DFT results

| crystal | system | theory | remark | aa component of the electronic dielectric tensor | high-frequency dielectric constant along b | optical dielectric constant along the c axis |
|---|---|---|---|---|---|---|
| anatase-type TiO₂–SnO₂ superlattice with (001) stacking | cation planes per layer: 1 and 1 alternating, stress: 0, space group: I4̄m2, axes: ideal anatase cell, a ≤ b | DFT-LDA | the same calculation in PBEsol on the r2SCAN+rVV10 structure missed its lab check | 5.44 | 5.44 | 5.06 |
| rutile TiO2 with 2 Sc for Ti and 2 Sb for Ti in 8 formula units | lowest arrangement found, stress-free, space group C2/m, the ideal rutile cell's axes a ≤ b | GGA-PBEsol | the same calculation in PBEsol on the r2SCAN+rVV10 structure missed its lab check | 5.61 | 5.61 | 6.34 |
| perovskite SrTiO3 with 3 Ba for Sr in 4 formula units | lowest arrangement found, (001) film at -3% biaxial strain, space group P4mm, pseudocubic axes a ≤ b | DFT-LDA | the same calculation in PBEsol on the r2SCAN+rVV10 structure missed its lab check; for one orientation of the dopants | 6.30 | 6.30 | 5.41 |
| magnesium-doped TiO₂ anatase (2 Mg in place of titanium and 2 vacant oxygen sites in 8 formula units) | most stable configuration found, fully relaxed cell, P21 symmetry, ideal anatase axes with a ≤ b | DFT-LDA | the same calculation in PBEsol on the r2SCAN+rVV10 structure missed its lab check; the anatase cell is probably only metastable; the anatase cell is partly reconstructed | 4.89 | 4.88 | 5.10 |
| perovskite compound SrTiO₃ | (001) film at +1% biaxial strain, space group Ima2, pseudocubic axes a ≤ b | PBEsol on r2SCAN+rVV10 geometries | this method missed its lab check | 5.97 | 5.96 | 6.23 |
| r-TiO₂ (rutile phase) | 50% of the full epitaxial strain for a WO₂ substrate applied to a (001) film, I4̄ symmetry, ideal rutile axes ordered a ≤ b | DFT-LDA | the same calculation in PBEsol on the r2SCAN+rVV10 structure missed its lab check | 6.63 | 6.63 | 8.59 |
| rutile-structured TiO₂ with 2 aluminum substituted for titanium and 1 missing oxygen atom per 8 formula units | most stable candidate in the search, -2% biaxially strained (110) layer with Cm symmetry, rutile prototype axes with b ≥ a | GGA-PBEsol | the same calculation in PBEsol on the r2SCAN+rVV10 structure missed its lab check | 5.34 | 5.34 | 6.26 |
| perovskite-phase SrTiO₃ with 1 yttrium and 1 niobium co-substituted for titanium in every 4 formula units | zero-stress geometry in P1, lowest-energy atomic arrangement found, axes chosen so that apc ≤ bpc ≤ cpc | DFT-LDA | the same calculation in PBEsol on the r2SCAN+rVV10 structure missed its lab check | 5.13 | 5.14 | 5.17 |
| a (111) superlattice of perovskite SrTiO3 and LaScO3 | 1 and 1 cation planes in turn, stress-free, space group Pc, pseudocubic axes a ≤ b ≤ c | PBEsol on r2SCAN+rVV10 geometries | this method missed its lab check | 5.43 | 5.47 | 5.47 |
| anatase TiO2 with 1 Sr for Ti and 1 O vacancy in 16 formula units | lowest arrangement found, stress-free, space group Pm, the ideal anatase cell's axes a ≤ b | DFT-LDA | the same calculation in PBEsol on the r2SCAN+rVV10 structure missed its lab check | 6.34 | 6.07 | 5.77 |
| r-TiO₂ (rutile phase) | (100) film clamped to the lattice of RuO2, space group Pnn2, the ideal rutile cell's axes | DFT-LDA | the same calculation in PBEsol on the r2SCAN+rVV10 structure missed its lab check | 7.64 | 7.44 | 7.97 |
| r-TiO₂ (rutile phase) | (100) film strained 50% of the way to the lattice of IrO2, space group Pnn2, the ideal rutile cell's axes | GGA-PBEsol | the same calculation in PBEsol on the r2SCAN+rVV10 structure missed its lab check; functionals give different space groups | 7.35 | 7.29 | 7.96 |
| perovskite PrAlO3 | stress-free, space group R-3c, pseudocubic axes a ≤ b ≤ c | DFT-LDA | the same calculation in PBEsol on the r2SCAN+rVV10 structure missed its lab check | 4.63 | 4.63 | 4.63 |
| rutile TiO2 with 1 Hf for Ti in 8 formula units | (110) film clamped to the lattice of IrO2, space group Imm2, the ideal rutile cell's axes a ≤ b | PBEsol on r2SCAN+rVV10 geometries | this method missed its lab check; functionals give different space groups; for one orientation of the dopants | 7.22 | 7.22 | 7.63 |
| Ruddlesden-Popper Sr2HfO4 | (001) film at 0% biaxial strain, space group P42/ncm, the ideal Ruddlesden-Popper cell's axes a ≤ b | GGA-PBEsol | the same calculation in PBEsol on the r2SCAN+rVV10 structure missed its lab check | 4.09 | 4.09 | 4.07 |
| r-TiO₂ (rutile phase) | (100) film strained 25% of the way to the lattice of SnO2, space group Pnn2, the ideal rutile cell's axes | DFT-LDA | the same calculation in PBEsol on the r2SCAN+rVV10 structure missed its lab check | 7.48 | 7.71 | 8.82 |